Calculations on NaNbN2 (R-3m, no. 166) with r²SCAN yield a crystallographic density D_x of 5.02 g cm⁻³ and an E_coh of 5.26 eV per atom.
Calculations on Ti2Cu2Ga (P4/mbm, no. 127) with r²SCAN yield a crystallographic density D_x of 6.72 g cm⁻³, an E_coh of 4.21 eV per atom and a DOS at E_F of 0.439 per eV per atom.
With r²SCAN, we obtain for MgPdAs (F-43m, no. 216) a crystallographic density D_x of 6.21 g cm⁻³, an E_coh of 3.49 eV per atom and a DOS at E_F of 0.46 per eV per atom.
With r²SCAN, we obtain for tetragonal ZnF2 a crystallographic density D_x of 4.96 g cm⁻³, a decomposition energy (negative if stable) of -2559 meV/atom and an E_coh of 3.67 eV per atom. Experimentally, it has a density of 4.9 g/cm³ (tetragonal) and a cohesive energy of 3.63 eV per atom (heats of formation).
Calculations on TiVSnC (P-3m1, no. 164) with r2SCAN+rVV10 yield a crystallographic density D_x of 6.79 g cm⁻³, a decomposition energy (negative if stable) of 11 meV/atom, an E_coh of 5.88 eV per atom and a DOS at E_F of 0.45 per eV per atom.
Calculations on I-Cu2WSe4 with rev-vdW-DF2 yield a crystallographic density D_x of 6.28 g cm⁻³ and a decomposition energy (negative if stable) of 21 meV/atom.
With r²SCAN, we obtain for SrPd9P3Te2 (P6_3/mmc, no. 194) a crystallographic density D_x of 8.18 g cm⁻³, an E_coh of 4.13 eV per atom and a DOS at E_F of 0.524 per eV per atom.
Calculations on α-LiGaO2 with r²SCAN yield a crystallographic density D_x of 5.13 g cm⁻³, a decomposition energy (negative if stable) of 38 meV/atom and an E_coh of 4.70 eV per atom. In experiments on LiGaO2 (orthorhombic, class 2mm, Pna21), the density is 4.19 g/cm³.